HSE06 gives monoclinic HfZr₂PdNi₃Sb₄ [Pm] a density of states within about 0.4 eV of the Fermi level of 0.309 states/eV per atom.
PBEsol predicts that monoclinic Cu₂CdSiS₃Se [Cm] has a lowest optical phonon at the zone centre (negative if imaginary) of 53.27 cm⁻¹.
PBEsol predicts that orthorhombic Li₉BiSb₂ [Immm] (biaxially strained by +1.5% in the (001) plane) has a volume of 18.0 Å³ per atom.
PET-OMat-S (machine-learned potential) gives cubic Mo₄RhPt [F4̄3m] a shear modulus (Hill average) of 54.85 GPa, a Young's modulus (Hill average) of 151.9 GPa, an elastic constant C11 of 311.7 GPa, an elastic constant C12 of 174.0 GPa, an elastic constant C44 of 47.09 GPa and a Poisson's ratio (Hill average) of 0.385.
PET-OMat-S (machine-learned potential) predicts that LaRhSiP [P4/nmm] has an elastic constant C44 of 42.03 GPa, a Poisson's ratio (Hill average) of 0.255, a longitudinal speed of sound in a polycrystal of 5.290 km/s, a transverse speed of sound in a polycrystal of 3.034 km/s and an elastic Debye temperature of 369.4 K.
HSE06+D3 gives tetragonal CH₄N₂Se [P4/nmm] (P = 2 GPa) a calculated smallest direct gap of 4.778 eV and a hole mass (harmonic mean over directions) of 1.561 m_e.
HSE06 predicts that MnAl6Ge2 [P-62m] has a density of states within about 0.2 eV of the Fermi level of 0.201 states/eV per atom, a shear modulus (Hill average) of 58.93 GPa, a Young's modulus (Hill average) of 147.7 GPa, an elastic constant C11 of 186.1 GPa, an elastic constant C12 of 73.43 GPa and an elastic constant C13 of 58.83 GPa.
LDA gives cubic Nb₇Co [Pm3̄] a density of states within about 0.2 eV of the Fermi level of 1.213 states/eV per atom.
r2SCAN predicts that monoclinic CrGeF₄ [C2/c] (remark: not the ground state) has a largest spin moment on one atom of 3.741 μB.
r²SCAN+rVV10 predicts that orthorhombic carbon ditelluride [Ibam] (starting from the C2/c structure) has a density of 4.398 g/cm³, a mean distance to the nearest neighbour of 1.908 Å, a lattice constant a of 6.478 Å, a lattice constant b of 8.588 Å, a lattice constant c of 7.254 Å and a shortest distance from Te to another atom of 1.908 Å.
MACE-MPA-0 (machine-learned potential) gives monoclinic K₃Ba₆SbAs₂O₃ [C2/m] a volume of 30.2 Å³ per atom.
PBEsol predicts that orthorhombic Ti₃V₂Co₃ [Immm] has a density of states within about 0.2 eV of the Fermi level of 0.974 states/eV per atom, a spin polarisation near the Fermi level of 11.63 % and a largest spin moment on one atom of 0.707 μB.
r2SCAN gives NaCl-type yttrium monoselenide (P = 3 GPa) a density of states within about 0.2 eV of the Fermi level of 0.471 states/eV per atom and a mean Fermi velocity of 8.874 10⁵ m/s.
SevenNet-0+D3(BJ) (machine-learned potential) predicts that orthorhombic HfGe₂SiO₈ [Immm] has a formation energy of -2.38 eV per atom.
B1WC predicts that orthorhombic SbGaS₂Se [Cmc2₁] has a calculated smallest direct gap of 2.342 eV and a median energy of the optical transitions of 5.077 eV.
HSE06 predicts that monoclinic CaPb₃Ge₂O₈ [C2] (-0.5% [010] uniaxial strain) has a volume of 15.5 Å³ per atom.
HSEsol+SOC gives orthorhombic Pd₆AuCu₂Sn₃ [Pmmm] (biaxially strained by -2.25% in the (010) plane) a calculated band gap of 0.00 eV.
r²SCAN+rVV10 predicts that tetragonal Ti₂Co₈Zn₃InGa₂ [I4/mmm] (in the unit cell of Ti₂Rh₈Zn₃InGa₂) has a density of states within about 0.4 eV of the Fermi level of 0.579 states/eV per atom.
TASK gives C10H8BrP3O2 [P21/m] a mean electron effective mass of 2.75 electron masses.
HISS predicts that MnFe2Al [P4/mmm] (on the lattice of MnFe2Ga) has a calculated band gap of 0.00 eV.
PET-MAD-S 1.6 (machine-learned potential) predicts that tetragonal Ba₆InAu [I4/mmm] has a shear modulus (Hill average) of 6.35 GPa, a Young's modulus (Hill average) of 16.29 GPa, an elastic constant C11 of 18.25 GPa, an elastic constant C12 of 10.85 GPa, an elastic constant C13 of 9.65 GPa and an elastic constant C33 of 16.05 GPa.
MS2 gives orthorhombic ordered Sn₀.₅Ge₀.₅ [Pmma] a calculated band gap of 0.00 eV.
SevenNet-l3i5 (machine-learned potential) predicts that orthorhombic SrCu₃InTe₄ [Ama2] has a volume of 28.2 Å³ per atom.
MACE-MPA-0 (machine-learned potential) gives cubic ZrCo₅ [F4̄3m] a formation energy of -0.12 eV per atom.
LDA predicts that monoclinic C₂H₈N₂ [P2₁/c] has a mean electron effective mass of 0.67 electron masses.
Experimentally, In2Te3 (cubic, F-43m) has a formation enthalpy of -191 kJ/mol. PBEsol predicts that tetragonal indium(III) telluride [I4₁md] has a formation energy of -0.23 eV per atom.
MN12-SX gives cubic Ba₃BiO [Pm3̄m] a density of states within about 0.2 eV of the Fermi level of 0.527 states/eV per atom.
HSE06 gives Ru2Te3 [R-3] a calculated band gap of 0.00 eV.
Measurements on ZnSe (zincblende, F-43m) find a hole mass of 0.6 m_e. PBEsol gives tetragonal zinc selenide [P4₂/mnm] a hole mass (harmonic mean over directions) of 0.286 m_e.
r2SCAN gives rhombohedral Rh₂Pd₃ [R3̄m] (+0.8% [11̄00] uniaxial strain) a density of states within about 0.2 eV of the Fermi level of 1.667 states/eV per atom, an energy relative to the unstrained cell of 0.561 meV/atom and a uniaxial stress, positive in tension of 1.734 GPa.
CHGNet 0.3.0 (machine-learned potential) gives Fe₂AlB₂ MAB phase (biaxially strained by +2.4% in the (001) plane) an energy relative to the unstrained cell of 6.843 meV/atom and a mean in-plane stress, positive in tension of 4.759 GPa.
PBEsol predicts that Ba2YNbO6 [Fm-3m] (+0.8% biaxial strain in the (001) plane) has a lowest optical phonon at the zone centre (negative if imaginary) of -101.2 cm⁻¹.